Simulation summary

With r²SCAN+U, we obtain for sodium vanadium oxide (Na2V3O8) (P4bm) a volume of 15 Å³/atom. With DFT (r2SCAN), we obtain for ScMn2Co2Ni2SnSb2 (I-4m2) a formation energy of -0.4 eV/atom. Calculations on W4SbN71 (P1) with HSE06+D3 yield a calculated band gap with spin-orbit coupling of 1.15 eV, a density of 2.74 g/cm³ and an energy above competing phases of 779 meV/atom. With HSE06+D3, we obtain for cesium lead tin telluride (Cs8PbSn3Te12) (P2/m) a formation energy of -0.8 eV/atom. Calculations on dolomite-type MgSnB2O6 with r²SCAN, harmonic yield a lowest optical phonon at Γ (negative if imaginary) by r2SCAN of 218 cm⁻¹, a highest phonon at Γ without the LO shift by r2SCAN of 1247 cm⁻¹, a lowest phonon among the waves that double the cell (negative if imaginary) by r2SCAN of 101 cm⁻¹, a most imaginary phonon (negative, or 0 if there is none) by r2SCAN of 0 cm⁻¹, a top of the phonon spectrum by r2SCAN of 1412 cm⁻¹ and a mean phonon frequency by r2SCAN of 555 cm⁻¹. Calculations on MgCdSn2P4 (I-4) with DD-r²SCANH with spin-orbit coupling yield a calculated band gap of 1.9 eV. Calculations on copper titanium telluride (Cu4TiTe4) (I-42m) with r²SCANh yield a volume of 24 Å³/atom. Calculations on In4GaAs5 (I-4) with HSEsol yield a volume of 26 Å³/atom.